Computed values

r2SCAN+D3(BJ) gives a two-dimensional (2D) nanosheet of Sb₂Te₃ an ionization energy of 4.9 eV. r²SCAN gives a two-dimensional (2D) nanosheet of WSSe (under an in-plane biaxial strain of +1.6%) (remark: doubtful) an ionization energy of 5.9 eV.